{"compound": "tetragonal Cr2B", "system": "P = 3 GPa", "method": "PBEsol+DMFT", "computed electronic band gap [eV]": 0.00, "observed": "Cr2B (tetragonal, I4/mcm) at ambient pressure: band gap 0 eV (metallic, no gap)"}
{"compound": "BN", "space_group": "Fmm2, #42", "method": "GFN1-xTB (tight binding)", "computed electronic band gap [eV]": 3.79, "observed": "BN (hexagonal, P63/mmc): band gap 6.4 eV (approximate)"}